- m-zirconia, vanadium atom occupying a zirconium lattice site, total spin moment of 1 μB in the 0 charge state and 2 μB in the -1 charge state: HSE06 + one-dimensional multiphonon theory (remark: the carrier changes its orbital on the way; the host also self-traps holes; from an extrapolated curve; other routes probably dominate; such values missed their lab check badly, and real capture can be far faster) direct multiphonon capture cross-section at 300 K (hole capture at charge -1) 5.5e-20 cm², direct multiphonon capture cross-section at 150 K (hole capture at charge -1) 2.1e-20 cm², direct multiphonon capture cross-section at 450 K (hole capture at charge -1) 2.2e-19 cm², direct multiphonon capture coefficient at 300 K (hole capture at charge -1) 3.5e-13 cm³/s, activation energy of the capture cross-section near 300 K (hole capture at charge -1) 0.07 eV
- the aqueous cleavage of the Si-H bond of SiH2(GeH3)-H (a cluster model of SiGe) by F⁻ with NH4⁺, 3 further explicit waters, etchant at 1 mol/L, its parts already together, associative path: ωB97M-V/SMD//B3LYP-D4 (remark: this method missed its lab check) electronic energy of the reactant complex relative to the separated reactants -22.4 kJ/mol, electronic energy of the first transition state relative to the separated reactants (Si-F forms) 7.8 kJ/mol, electronic energy of the intermediate relative to the separated reactants (adduct) -9.0 kJ/mol, electronic energy of the second transition state relative to the separated reactants (Si-H breaks and H transfer) 49.8 kJ/mol, electronic energy of the product complex relative to the separated reactants -58.3 kJ/mol
- the aqueous cleavage of the Ge-O bond of Ge(OH)F2-OSiH3 (a cluster model of SiGe's oxide) by HF2⁻, 3 further explicit waters, etchant at 1 mol/L, associative path: LC-ωPBE-D3(BJ)/SMD//B3LYP-D4 (remark: this method missed its lab check) Gibbs energy of the product complex relative to the separated reactants (25 °C) -40.1 kJ/mol
- bare InP(110), etch step (*P)2(*PH)InCl → the surface without it + InCl(g) (InCl leaving; once the site has reacted with 1 HCl), 1.47 nm² cell: r2SCAN+rVV10 (remark: not checked against measurements) reaction energy (to the separated products) 2.95 eV
- amorphous indium gallium oxide with an atomic In:Ga ratio of 3:1, H atom (neighbours In at 1.86 Å (which has 5 O), In at 2.36 Å (5 O); nearest O at 2.73 and 2.75 Å) at an O vacancy holding one H (charge +1; as H on metal; the missing O was bonded to 3 In and 1 Ga; nearest metals In at 2.0 Å, In at 2.4 Å, Ga at 2.5 Å, In at 2.6 Å and In at 2.8 Å): HSE06 on r2SCAN geometries (remark: such values missed their lab check, which had only other elements; a learned potential made the glass; includes a lasting rearrangement of the glass) quadrupole coupling C_Q of ²H 0.035 MHz, field-gradient asymmetry η 0.18
- bare (111)-oriented iridium surface, C atom (in C2H6N; bonded to 3 H and N; one of 2 alike) of the adsorbed product of the step Ta(NMe2)5 → Ta(NMe2)4* + NMe2*, surface coverage 0.98 nm⁻²: PBEsol ΔSCF on r2SCAN+rVV10 geometries (remark: not checked against measurements; the product may have lower forms) core-level C 1s binding-energy shift (relative to C bonded to 3 H and N in gaseous Ta(NMe2)5, after adding the adsorbate-free surface's work function) -0.08 eV
- amorphous indium zinc oxide with an atomic In:Zn ratio of 2:1, Zn atom (bonded to 4 O at 1.94 to 2.10 Å), sample 3, generated by quenching, no defect introduced: r2SCAN with semicore states (remark: such values missed their lab check; a learned potential made the glass) quadrupole coupling C_Q of ⁶⁷Zn 43.3 MHz
- clean Rh(111) surface after uptake of 5.4 I atoms/nm², removal of one surface atom as Rh(g), surface area of 0.75 nm² per cell: rev-vdW-DF2//r2SCAN+rVV10 (remark: not checked against measurements; an upper bound; r2SCAN+rVV10's magnetism here may be an artefact) removal energy (at the easiest site found, with any ligands taken from the surface) 7.09 eV
- wurtzite Al0.67Sc0.33N (0001) film on a Pt(111) bottom contact and under a W(110) top contact, electrodes shorted, 8 cation planes thick, ordered alloy with zigzag chains of the rarer cation, fcc Pt and bcc W strained to fit the film, abrupt single-domain model, polarized away from the top interface: r2SCAN+rVV10 (remark: not checked against measurements; an electrode reconstructed) out-of-plane zero-field polarization of the structure in the film's middle (counted from the layered hexagonal structure) 112.6 μC/cm², electric displacement field in the film's middle 116.1 μC/cm², out-of-plane strain in the film's middle (relative to the bulk at the same in-plane lattice) 0.7 %
- gas-phase conversion of PtF6 to PtF5I via protonolysis by HI with release of HF: ωB97X-D3(BJ) Pt-F distance (reacting bond in the first reactant) 1.82 Å, Pt-F Mayer bond order (reacting bond in the first reactant) 0.93, Hirshfeld charge on the Pt in the first reactant 1.05 e, H-I distance (reacting bond in the second reactant) 1.61 Å, H-I Mayer bond order (reacting bond in the second reactant) 0.99
- breaking of the Si-Ge bond in a cluster model of SiGe, SiH(GeH3)(SiH3)-GeH3, on reaction with OH⁻ in the aqueous phase, 1 M etchant, 3 more waters treated explicitly, associative channel: PBE0-D3(BJ)/SMD//B3LYP-D4 (remark: this method missed its lab check; ωB97M-V's barriers for Ge and SiGe are far above those from measured etch rates) Gibbs energy barrier at 25 °C (largest rise from the reactants or any minimum reached first) 56.6 kJ/mol, log10 of the Eyring rate per bond in s⁻¹ (25 °C, 1 mol/L of etchant) 2.9
- single Fe adatom at a densely packed step edge of Ta(110): DFT-PBEsol (remark: the same calculation in r2SCAN+rVV10 missed its lab check on metal adatoms) adsorption energy at the step's foot, from the free atom (negative if bound) -5.659 eV